Crystal; Symmetry; System; Functional; Remark; Result; observed
RbCl; Pm-3m; -; r²SCAN; -; calculated energy band gap 5.8 eV; RbCl (NaCl type, Fm-3m): band gap = 8.2 eV
monoclinic Al1 In1 O3; C2/m, monoclinic; (100)-oriented surface, 18.9 Å film; PBEsol; -; ionisation energy 6.7 eV; -
Ga8 S4 Se1 Te3; -; atomically thin sheet; GLLB-SC; -; electron effective mass 0.24 m_0; -
monoclinic Ge2 O6 Ti1; C2, monoclinic; (001)-oriented surface, 5.9 Å film; PBE; -; electron affinity χ 5.0 eV; -
BAlAsSb; R3m; (11-20) surface, 7.8 Å film; PBEsol; -; calculated direct gap E_g,dir 0.842 eV; -
alpha-quartz GeO2; P3221; -; PBEsol; -; "theoretical density 4.245 g/cm3; length of lattice vector a 4.980 Å; lattice constant c 5.716 Å"; density = 4.228 g/cm³ (α-quartz type, 298 K), a = 4.985, c = 5.648 Å (trigonal)
Na2SrGeS4; I-42m; -; LDA; -; electron effective mass 0.49 m_0; -
rhombohedral Ga2 In1 O6 Sc1; R3, rhombohedral; -; MACE-MPA-0+D3(BJ) (machine-learned potential); -; volume 11 Å³ per atom; -
hexagonal molybdenum mononitride; P6_3/mmc, hexagonal; under -0.8% of biaxial strain in the (0001) plane; PBEsol; -; density of states within about 0.4 eV of the Fermi energy 0.405 states/eV per atom; -
tetragonal C3 Hf2 Ta1; I4/mmm, tetragonal; (001)-oriented surface, 6.9 Å film; PBEsol; -; workfunction 3.5 eV; -
monoclinic Co3 Fe2; C2/m, monoclinic; -; MEAM (force field); -; volume 11 Å³ per atom; -
L10 NiPd; -; -; EAM (force field); -; lowest q = 0 optical phonon frequency ν_opt (minus sign if imaginary) 167.2 1/cm; -
orthorhombic Mg4 O5 Zn1; Immm, orthorhombic; -; r²SCAN; -; electron effective mass 0.36 m_0; -
monoclinic Au2 Ge1 Na2 Pb1; Cm, monoclinic; -; PET-OMat-S (machine-learned potential); -; B_0 40 GPa; -
tetragonal Ba1 Hf1 O6 Sn1 Sr1; I-4, tetragonal; -; PBE; doubtful; harmonic mean of the directional hole effective masses 1.937 m_0; -
HfZrN2; P-6m2; -; PBEsol; -; lowest q = 0 optical phonon frequency ν_opt (minus sign if imaginary) 156.6 1/cm; -
rhombohedral In2 S1 Se1; R3m, rhombohedral; -; PBE+D3(BJ); -; volume 28 Å³ per atom; -
CoPt2Ni; Pmmm; -; PBEsol; -; volume 13 Å³ per atom; -
Si3GeO8; P3m1; -; rigid-ion Morse (force field); -; volume 18 Å³ per atom; -
monoclinic Pt1 Se2 Te2 Ti1; Pm, monoclinic; atomically thin sheet, 2 layers; r²SCAN+rVV10; -; density of states within about 0.2 eV of the Fermi energy 0.204 states/eV per atom; -
tetragonal Hf3 O8 Zr1; P-42m, tetragonal; neutral missing Hf atom (site 2 of 2), 24-atom cell; PBEsol; -; total spin moment m_s of the cell 4 μ_B; -
trigonal zirconium(IV) sulfide; P-3m1, trigonal; atomically thin sheet, 2 layers; HSE06@PBE; -; electron affinity χ 4.9 eV; -
monoclinic Mg1 O4 Zn3; Cm, monoclinic; (010)-oriented surface, 6.5 Å film; r²SCAN; -; surface energy per unit area 1.2 J/m²; -
copper(II) telluride; -; Te-site P in a sheet, 12.5% P; LDA; doubtful; workfunction 4.5 eV; -